1. ordered Sb2Se1.5Te1.5 (C2/m): PBEsol cell parameter a 20.00 Å, b 4.139 Å, c lattice constant 7.121 Å, calculated density 6.264 g/cm3, ⟨d_NN⟩ 2.872 Å, conventional-cell β 95.65 deg
2. W3S5Te (Cm), sheet, 2 layers thick: PET-OMat-S+D3(BJ) (machine-learned potential) cleaving energy 0.53 J/m²
3. CuO (P42/mmc), (101) surface, 7.6 Å film: PBEsol work function Φ 5.46 eV [experiment: CuO (C2/c): work function 5.34 eV (photoelectric threshold of semiconductor, surface possibly not fully clean)]
4. (100) ordered Sn0.25Ge0.75 surface (Pmn2_1), hydrogen-terminated film, 6.3 Å thick: PBE E_vac − E_VBM 4.99 eV